First-principles data

DD-RSH-CAM predicts that S on O's site in Cu2O in Pn-3m has a shortest S–Cu separation, defect charge 0 of 2.11 angstrom and an off-center displacement of S (charge state 0) of 0.02 angstrom.